{"formula": "niobium iron silicide (Nb₄FeSi)", "sg": "P4/mcc", "xc": "PBEsol", "density of states within about 0.4 eV of the Fermi level [states/eV per atom]": 1.044}
{"formula": "zinc blende Sn₀.₅Ge₀.₅", "case": "neutral vacancy on the Sn sublattice, 32 atoms per supercell", "xc": "PBE", "density of states within about 0.4 eV of the Fermi level [states/eV per atom]": 0.308}
{"formula": "intermetallic ScNbGa₂", "case": "(110)-oriented film, thickness ≈ 8 Å", "xc": "PBEsol", "lattice constant a [Å]": 4.085, "lattice constant b [Å]": 8.082, "mean distance to the nearest neighbour [Å]": 2.806, "height between the outermost atoms [Å]": 6.503}
{"formula": "Sb₄SSeTe₄", "sg": "Cm", "xc": "PET-MAD-S 1.6+D3(BJ) (machine-learned potential)", "remark": "without LO-TO splitting", "highest zone-center phonon [cm⁻¹]": 229}
{"formula": "magnesium zinc tin oxide (MgZnSn₂O₆)", "sg": "R3", "case": "neutral vacancy on the Sn sublattice (site 1 of 2), 40 atoms per supercell", "xc": "PBE", "calculated widest gap near the Fermi level [eV]": 1.746, "calculated gap between filled and empty levels [eV]": 0.000}
{"formula": "3R-MoSSe", "xc": "PBE+D3(BJ)", "lattice constant a [Å]": 3.217, "lattice constant c [Å]": 18.46}
{"formula": "thorite (thorium silicate)", "xc": "LAK", "remark": "doubtful", "electron effective mass [electron masses]": 3.56}
{"formula": "barium diselenide", "sg": "C2/c", "xc": "r2SCAN", "remark": "doubtful", "static dielectric constant": 11}
{"formula": "Mg2Zn2SSe3", "sg": "P3m1", "case": "Al substituting for Zn (next to 4 Se), 25% Al", "xc": "r2SCAN", "lattice constant a [Å]": 4.115, "lattice constant c [Å]": 13.05, "mean distance from the doped site to its 4 nearest neighbours [Å]": 2.456, "change in volume per atom [%]": 1.508}
{"formula": "intermetallic CoAl₃", "sg": "R-3m", "case": "(11-20) surface plane, 8.4-Å-thick slab", "xc": "PBEsol", "mean distance to the nearest neighbour [Å]": 2.464, "distance between the film's outermost nuclei [Å]": 7.005, "shortest distance between two atoms [Å]": 2.302}
{"formula": "Sr2AgAuBi2", "sg": "P-6m2", "case": "(11-20) surface, 4.9 Å film", "xc": "HSE06+D3(BJ)", "ionization energy [eV]": 4.1}
{"formula": "calcium chloride", "sg": "Fm-3m", "case": "(111) surface plane, 7.6-Å-thick slab", "xc": "PBE", "remark": "doubtful: it includes the strain energy of another functional's geometry", "surface energy [J/m²]": 0.1}
{"formula": "La3Si3Sb", "sg": "P-6m2", "case": "neutral Si-on-Sb antisite, 28-atom cell, from the pure elements", "xc": "PET-OMat-S (machine-learned potential)", "formation energy [eV]": -0.1}
{"formula": "ordered ZnS₀.₅Se₀.₅", "sg": "R3m", "case": "neutral vacancy on the Zn sublattice (next to 3 S and 1 Se), 28-atom host supercell, chemical potentials taken from the elemental phases", "xc": "LDA", "remark": "doubtful: it includes the strain energy of another functional's geometry", "formation energy [eV]": 3.8}
{"formula": "scandium indium nitride (Sc₅InN₆)", "sg": "C2/m", "xc": "r2SCAN", "volume [Å³ per atom]": 12}
{"formula": "potassium manganese sulfide (KMnS₂)", "sg": "C2/c", "case": "(001) surface plane, 9.7-Å-thick slab", "xc": "PBE", "surface energy [J/m²]": 0.5}
{"formula": "manganese palladium telluride (MnPdTe₂)", "sg": "P-3m1", "case": "(10-10) surface plane, 14.3-Å-thick slab", "xc": "PBEsol", "work function [eV]": 4.8}
{"formula": "TaCu₃Se₃S", "sg": "R3m", "xc": "PBEsol", "hole mass (harmonic mean over directions) [m_e]": 0.579, "energy of mixing from Cu3TaS4 and Cu3TaSe4 in the P-43m structure [meV/atom]": -2.791}
{"formula": "ordered Ta₀.₅Nb₀.₅P", "sg": "Cm", "case": "neutral vacancy on the Nb sublattice (site 1 of 2), 24-atom host supercell, chemical potentials taken from the elemental phases", "xc": "PBE", "formation energy [eV]": 4.6}
{"formula": "SnTiSi₈C₁₀", "sg": "R3m", "xc": "GFN1-xTB (tight binding)", "remark": "doubtful: the cell and its end members may not have kept one structure", "energy of mixing from SnSi4C5 and TiSi4C5 in the R3m structure [meV/atom]": -2.322}
{"formula": "W₂Nb₂S₇Se", "sg": "Pm", "case": "neutral vacancy on the S sublattice (site 7 of 7), 24-atom host supercell, chemical potentials taken from the elemental phases", "xc": "LDA", "remark": "doubtful: it includes the strain energy of another functional's geometry", "formation energy [eV]": 3.8}
{"formula": "hafnium tantalum niobium carbide (Hf₂TaNbC₄)", "sg": "C2/m", "case": "(010) surface plane, 4.8-Å-thick slab", "xc": "AM05", "work function [eV]": 3.5}
{"formula": "Ge7Si3", "sg": "Cm", "case": "neutral Ge interstitial, 30-atom cell, Si-rich", "xc": "LDA", "remark": "doubtful: it includes the strain energy of another functional's geometry", "formation energy [eV]": 3.2}
{"formula": "Mg₃S₂Te", "sg": "P3m1", "case": "Sb on the Mg site (next to 1 S and 3 Te), 1 of 12 replaced", "xc": "RPBE+D3", "remark": "doubtful: the moment doesn't fit the electron count, so bands are partly filled on this k-mesh", "net spin moment of the cell [μB]": 0.662, "largest spin moment on one atom [μB]": 0.170}
{"formula": "LiNO2", "sg": "Imm2", "experimental value": "LiNO2 (phase not stated): formation enthalpy = -372.4 kJ/mol (298 K)", "xc": "revTPSS", "remark": "doubtful: it includes the strain energy of another functional's geometry", "formation energy [eV per atom]": -0.8}
{"formula": "GeSSe", "case": "two-dimensional (2D) nanosheet", "xc": "PBE", "remark": "doubtful", "work function [eV]": 5.8}
{"formula": "intermetallic Au₂CdHfSn₂", "sg": "R3m", "xc": "PBE", "density of states within about 0.4 eV of the Fermi level [states/eV per atom]": 0.269}
{"formula": "FeCo6Pt", "sg": "P4/mmm", "case": "neutral Fe vacancy, 32-atom cell, from the pure elements", "xc": "SevenNet-0 (machine-learned potential)", "formation energy [eV]": 1.4}
{"formula": "tantalum molybdenum sulfide (TaMoS₄)", "case": "P on the S site (next to 1 Mo and 2 Ta) in a sheet, 4.17% P doping", "xc": "optB86b-vdW", "density of states within about 0.4 eV of the Fermi level [states/eV per atom]": 0.472}
{"formula": "behierite (BTaO₄)", "case": "(110) surface plane, 8.8-Å-thick slab", "xc": "SevenNet-0 (machine-learned potential)", "surface energy [J/m²]": 1.4}
{"formula": "SnSi₅Ge₆", "sg": "Pmm2", "xc": "PBEsol", "lattice constant a [Å]": 3.989, "lattice constant b [Å]": 11.99, "lattice constant c [Å]": 5.632}
{"formula": "Ag2Na2OTe", "sg": "Cmm2", "case": "(100) surface, 16.3 Å film", "xc": "PBE+D3(BJ)", "electron affinity [eV]": 2.7}